{"formula": "ordered W0.5Mo0.5", "sg": "R-3m, #166", "xc": "optB88-vdW", "remark": "doubtful: it includes the strain energy of another functional's geometry", "energy relative to the Cmm2 structure [meV/atom]": 377.6}